Computed values

Cu2IrMg4, film, in (0001) orientation,, slab thickness of about 14 Å, indexed in the ordered cell, Mg atoms nearest the surface replaced with Al by DFT (PBEsol) -> density of states within about 0.2 eV of the Fermi energy 0.462 states/eV per atom
Al3Cu2Hf2NiSc (Amm2) by SOGGA -> density of states within about 0.2 eV of the Fermi energy 0.642 states/eV per atom
(11-20) AlGaMg4Pd2 surface (P-6m2), 4.4-Å-thick slab by r2SCAN meta-GGA (remark: doubtful) -> density of states within about 0.2 eV of the Fermi energy 0.696 states/eV per atom
La4Sc, film, in (110) orientation,, thickness ≈ 8 Å, indexed as {100} in the underlying cubic cell by vdW-DF3-opt2 -> density of states within about 0.2 eV of the Fermi energy 1.783 states/eV per atom
Mg4RhPd2Au (R-3m) by MS-B86bl -> density of states within about 0.2 eV of the Fermi energy 0.411 states/eV per atom
BiInN2Sc4 (P-6m2) by BEEF-vdW -> density of states within about 0.2 eV of the Fermi energy 0.508 states/eV per atom
(0001) MoRu2 surface (P63/mmc), 19.6-Å-thick slab by HSEsol -> density of states within about 0.2 eV of the Fermi energy 0.807 states/eV per atom
alpha-Cu4Ti by HSE06 hybrid DFT -> density of states within about 0.2 eV of the Fermi energy 0.350 states/eV per atom
(110) AsLa2Se surface (P4/mmm), 6.1-Å-thick slab by HSE06 hybrid DFT -> density of states within about 0.2 eV of the Fermi energy 0.398 states/eV per atom
(100) BNU surface (Cmcm), 5.3-Å-thick slab by PBEsol+SOC -> density of states within about 0.2 eV of the Fermi energy 1.938 states/eV per atom
Mg2ScSn3 (Cmmm), (100) surface, 4.5 Å film by DFT-LDA (remark: doubtful) -> density of states within about 0.2 eV of the Fermi energy 0.789 states/eV per atom
C4MoTa4 (I4/m) by BEEF-vdW -> density of states within about 0.2 eV of the Fermi energy 0.256 states/eV per atom